DFT results

With r2SCAN+rVV10, we obtain for Au$_{4}$Cu$_{4}$K (space group Cmmm) a formation energy of -0.03 eV/atom.
With G0W0@r2SCAN, we obtain for HfY$_{2}$Ca$_{2}$Si$_{3}$O$_{13}$ (space group P$\bar{1}$) a theoretical band gap by G0W0 of 6.65 eV.
With r2SCAN, we obtain for a (100)-oriented GaNiGe surface (space group F$\bar{4}$3m) (without spin polarization) a work function of 4.47 eV.
With r2SCAN, we obtain for AlTbSi$_{2}$ (space group P$\bar{3}$m1) a density of 5.11 g/cm³, an energy above competing phases of 14 meV/atom and a states at Fermi level of 0.25 per eV per atom.
Calculations on Ag10Te (space group I4/mmm) with r2SCAN+rVV10 yield a shear modulus of 25 GPa and a Young's modulus of 69 GPa.
With r2SCAN, we obtain for a (103)-oriented BiSnCo$_{2}$VTi surface (space group P$\bar{4}$m2) (without spin polarization) (remark: may be polar) a surface energy of 1.83 J/m2.
Calculations on NaCaCuSiC6 (space group P3m1) with r2SCAN yield a volume of 13.8 Å³/atom.
With HSE06, we obtain for Ta$_{4}$IrIn$_{3}$Bi$_{8}$O$_{28}$ (space group P1) a theoretical least direct gap of 2.41 eV, a theoretical band gap with spin-orbit coupling of 1.85 eV, a density of 8.93 g/cm³ and an energy above competing phases of 23 meV/atom.
With r2SCAN, we obtain for thallium hexafluorosilicate (space group P$\bar{3}$m1) a shear modulus of 9 GPa and a Young's modulus of 25 GPa.
Calculations on KPt8Si8 (space group P422) with r2SCAN yield a density of 9.48 g/cm³, an energy above competing phases of 37 meV/atom, a cohesive energy of 5.61 eV/atom and a states at Fermi level of 0.19 per eV per atom.
With r2SCAN, we obtain for NdPrF$_{6}$ (space group P321) a density of 6.37 g/cm³ and an energy above competing phases of 1 meV/atom.
With r2SCAN+rVV10, we obtain for Lu$_{2}$LiTe$_{4}$ (space group R$\bar{3}$m) a magnetic moment of 0.00 μB/atom.
With r2SCAN+rVV10, we obtain for a (100)-oriented Sc$_{2}$PbSe$_{4}$ surface (space group Pnma) a surface energy of 0.51 J/m2.
With r2SCAN+rVV10, we obtain for indium arsenate (space group Pbcn) an electrons' distance to the next band at their edge of 2.18 eV, a holes' least distance to the next band, among the states near their edge of 0.00 eV, a hole mass in the lightest direction of 3.36 mₑ, a hole mass in the heaviest direction of 8.23 mₑ, a distance from the holes' edge to the other spin's of 0.00 eV and a holes' distance to the next band at their edge of 0.22 eV.
With r2SCAN, we obtain for Hf$_{3}$La$_{2}$N$_{6}$ (space group C2/m) a magnetic moment of 0.00 μB/atom.
With r2SCAN, we obtain for an isolated Cu impurity in CoFeB (space group Ima2) a heat of solution of Cu of 0.62 eV, a heat of solution of Cu at saturation of 0.62 eV, a change of volume by one atom of Cu of 1.1 Å³ and an excess of the heat at saturation over that from the element of 0.00 eV.
Calculations on a (11$\bar{1}$)-oriented HfRhF$_{7}$ surface (space group P2$_{1}$/c) with r2SCAN yield a surface energy of 0.79 J/m2.
Calculations on WMgSiO$_{6}$ (space group P312) with r2SCAN yield a density of 6.57 g/cm³, an energy above competing phases of 193 meV/atom and a cohesive energy of 6.07 eV/atom.
With r2SCAN, we obtain for inverse Heusler CoMn$_{2}$Si (elements: metals) an energy of the cheapest swap of two unlike atoms of -0.39 eV.
Calculations on Ge$_{2}$MoN$_{4}$ (space group P$\bar{6}$m2) (elements: metals) with r2SCAN yield an energy of the cheapest swap of two unlike atoms of 7.01 eV.
With PBEsol, at the ground state's structure, we obtain for Li2LaAlO4 (space group P3121) an estimated depth of Ce³⁺'s 5d level below the conduction band of 0.43 eV.
With r2SCAN+rVV10, we obtain for Sc$_{2}$NCl$_{2}$ (space group R$\bar{3}$m) a barrier to sliding of 1.02 meV/Å² and a barrier to sliding, at the harder gap if there are two of 1.02 meV/Å².
With r2SCAN, we obtain for Ir$_{4}$Ru$_{4}$LaSr$_{2}$CsSi$_{4}$As$_{4}$ (space group P4mm) a shear modulus of 56 GPa and a Young's modulus of 138 GPa.
Calculations on monoclinic GaTe (space group C2/m) with the study of doping limits (r2SCAN+rVV10, against HSE06's band edges) yield a p-type doping limit above the valence-band top of -0.69 eV and a n-type doping limit below the conduction-band bottom of 0.08 eV.